{"compound": "W₂Rb₃CsS₈", "space_group": "P-3m1", "method": "r²SCAN+rVV10", "ab-plane hole mass [m_0]": 1.5, "hole effective mass along the c axis [m_0]": 17}
{"compound": "NbTi₈AlCa₁₀Si₁₀O₅₀", "space_group": "P-1", "method": "r²SCAN", "hole effective mass mh* at 16° from [100] [m_0]": 2.1, "effective hole mass at 16 degrees from the direction perpendicular to the a–c plane [m_0]": 3.8}
{"compound": "ordered AgI₀.₂₅Br₀.₇₅", "space_group": "I-42m", "method": "r²SCAN+rVV10", "ab-plane hole mass [m_0]": 1.1, "hole effective mass along the c axis [m_0]": 1.1}
{"compound": "HgBa₂O₂Br₂", "space_group": "C2/m", "method": "r²SCAN+rVV10", "hole effective mass mh* at 8° from [100] [m_0]": 2.7, "b-axis hole mass mh,b [m_0]": 6.5, "mh* (8° from c*) [m_0]": 16}
{"compound": "Rb₂HF₆B", "space_group": "Cm", "method": "r²SCAN", "hole effective mass mh* at 3° from [100] [m_0]": 15, "b-axis hole mass mh,b [m_0]": 16}
{"compound": "K6U2Mo4O21", "space_group": "P-1", "method": "r²SCAN", "a-axis hole effective mass [m_0]": 5.0}
{"compound": "TiCr₂Li₃S₆", "space_group": "C2/m", "method": "r²SCAN", "hole mass 17° off the bc-plane normal [m_0]": 0.97, "b-axis hole mass mh,b [m_0]": 4.3, "hole band mass in a direction inclined at 17° to [001] [m_0]": 7.0}
{"compound": "CaGaF5", "space_group": "C2/c", "method": "r²SCAN", "hole mass 10° off the bc-plane normal [m_0]": 5.3, "b-axis hole mass mh,b [m_0]": 7.6, "hole band mass in a direction inclined at 10° to [001] [m_0]": 27}
{"compound": "K2C2O4·H2O", "space_group": "C2/c", "method": "r²SCAN", "hole effective mass mh* at 12° from [100] [m_0]": 9.3, "b-axis hole mass mh,b [m_0]": 19, "mh* (12° from c*) [m_0]": 24}
{"compound": "Li3Sc2PuSe6", "space_group": "C2/m", "method": "r²SCAN", "b-axis hole mass mh,b [m_0]": 49}
{"compound": "CoBeSi₂O₆", "space_group": "Ibam", "method": "r²SCAN+U", "a-axis hole effective mass [m_0]": 2.6}
{"compound": "NaPaS3", "space_group": "R-3", "method": "r²SCAN+rVV10", "ab-plane hole mass [m_0]": 3.6, "hole effective mass along the c axis [m_0]": 7.8}